Computed values

According to r²SCAN+rVV10, trigonal Cs2PbMnBr6 in P-3m1 has a magnetic moment per atom of 0.50 μB/atom. At the HSE06 hybrid DFT level, monoclinic Li5BiF8 in C2/m shows a computed smallest direct gap of 6.489 eV.